Task: estimate the DFT-r2SCAN result for La2RhPd (C2/m).
Answer: E_f -0.84 eV atom⁻¹